DFT results

KAs<sub>4</sub>O<sub>6</sub>I (P6/mmm) / r2SCAN+rVV10 / volumetric mass density 4.29 g/cm³ / E<sub>hull</sub> (compound itself excluded from the hull) -38 meV/atom / atomisation energy per atom 4.05 eV atom⁻¹
NaAlF<sub>4</sub> (C2) / r²SCAN / volumetric mass density 2.57 g/cm³ / atomisation energy per atom 4.95 eV atom⁻¹
BaB<sub>4</sub>O<sub>7</sub> (Pmn2<sub>1</sub>) / r²SCAN / volumetric mass density 4.56 g/cm³ / E<sub>hull</sub> (compound itself excluded from the hull) -13 meV/atom / atomisation energy per atom 6.70 eV atom⁻¹ [experiment: BaB4O7 (monoclinic, P21/c): density 3.57 g/cm³ (single crystal)]
Li<sub>3</sub>OCl (P4/nmm) / optB86b-vdW / volumetric mass density 1.93 g/cm³ / E<sub>hull</sub> (compound itself excluded from the hull) 152 meV/atom